r2SCAN-L gives Ru2Ga3 (space group I4/mmm) an average volume per atom of 14.0 A^3/atom.
r²SCAN gives TaNbCN (space group P$\bar{6}$m2) an intrinsic resistivity at 300 K of 33.6 micro-ohm cm.
rVV10 gives SnZnSe2 (space group P63mc) a harmonic mean of the directional hole effective masses of 0.362 m₀, an isotropic shear modulus μ (Hill approximation) of 11.33 GPa, a Young's modulus (Voigt–Reuss–Hill average) of 29.92 GPa, a C$_{11}$ of 64.30 GPa and a C$_{12}$ of 24.30 GPa.
HSE predicts that K2MgCl2I2 (space group I4/mmm) has a theoretical E$_{gap}$ of 4.73 eV.
SevenNet-0 (machine-learned potential) predicts that Ni$_3$In$_2$Ge (space group P6/mmm) has a B$_0$ of 122 GPa.
HISS gives CdZn$_3$Sn$_2$O$_8$ (space group R$\bar{3}$m) a theoretical E$_{gap}$ of 2.97 eV.
HSE03 gives ScInO2 (space group P63/mmc) a theoretical E$_{gap}$ of 0.27 eV.
r²SCAN predicts that Ba$_2$SrAu (space group Amm2) has a density of states N(E) averaged over approximately E$_F$ ± 0.2 eV of 0.897 states/eV per atom, a Fermi velocity averaged over the Fermi surface of 2.836 10⁵ m/s, an orientationally averaged unscreened plasma frequency of 2.308 eV and an orientationally averaged ρλ figure of merit of 36.19 10⁻¹⁶ Ω m².
SOGGA11 predicts that strontium nitride fluoride (space group Fd$\bar{3}$m) has a ΔE$_f$ of -1.57 eV per atom.
HSE predicts that CsKLi$_4$AsP (space group Pmm2) has a theoretical E$_{gap}$ of 1.32 eV.
r²SCAN gives Sc$_2$ZnO$_4$ (space group R3m) (under an applied pressure of 4 GPa) a lattice constant a of 3.350 angstrom, a unit-cell parameter c of 25.79 angstrom, a density of 4.357 g cm⁻³, an average nearest-neighbour interatomic distance of 1.997 angstrom, a d$_{min}$(O–first shell) of 1.934 angstrom and a maximum first-shell bond length around oxygen of 2.167 angstrom.
vdW-DF3-opt2 gives NbV$_2$C (space group Cmcm) a density of states N(E) averaged over approximately E$_F$ ± 0.2 eV of 0.521 states/eV per atom.